DFT results

Formula  Space group  Theory  Result
CaTa3H6  P-4m2  r2SCAN  highest vibration at Γ, without the longitudinal shift 1463 cm⁻¹; lowest optical vibration 87 cm⁻¹; frequency of H in step with its own copies 1201 cm⁻¹
Al1 Cl1 S1  Pnma, no. 62  r2SCAN+rVV10  highest vibration at Γ, without the longitudinal shift 593 cm⁻¹; frequency of the strongest Raman line 349 cm⁻¹; scattering efficiency of the strongest Raman line above 50 cm⁻¹ 234.1 10⁻⁹ per cm and steradian; scattering efficiency of all the Raman lines above 50 cm⁻¹, longitudinal ones aside 602.5 10⁻⁹ per cm and steradian; share of the strongest Raman line in the area of all above 50 cm⁻¹, longitudinal ones aside 39 %
MgInP8  P-1  r2SCAN  highest vibration at Γ, without the longitudinal shift 436 cm⁻¹; lowest optical vibration 64 cm⁻¹; root-mean-square frequency of the vibrations 280 cm⁻¹
Au1 Ba1 Pb2 Tl1  I4mm, no. 107  r2SCAN  highest vibration at Γ, without the longitudinal shift 120 cm⁻¹; lowest optical vibration 21 cm⁻¹; frequency of Ba in step with its own copies 55 cm⁻¹